Simulation summary

At the DFT-HSE06 level, an Os(Ga) center in gallium nitride (charge +2, spin 1/2, about Cs symmetry, nucleus: Ga with 4 N at 1.91 to 2.05 Å, 3.21 Å from the atom with the most spin, mean of 2 alike) (remark: the isotropic part lacks core polarization) shows a ⁶⁹Ga principal hyperfine coupling constant (smallest in magnitude) of 35.7 MHz, an intermediate-magnitude principal value of the ⁶⁹Ga hyperfine tensor of 36.3 MHz and a ⁶⁹Ga A-tensor eigenvalue of largest magnitude of 54.9 MHz. According to DFT-HSE06, a nearest-neighbor C(O)–Li(i) pair in beta-gallium oxide (charge 0, spin 1/2, on the O site with 4 Ga at a mean 2.01 Å, about C1 symmetry, nucleus: Ga with 3 O at 1.82 to 1.94 Å, 1 C at 1.92 Å and 1 Li at 2.33 Å, 1.92 Å from the atom with the most spin) (remark: this charge is never the stable one; the isotropic part lacks core polarization) has a ⁶⁹Ga principal hyperfine coupling constant (smallest in magnitude) of -131 MHz, an intermediate-magnitude principal value of the ⁶⁹Ga hyperfine tensor of -143 MHz and a ⁶⁹Ga A-tensor eigenvalue of largest magnitude of -144 MHz.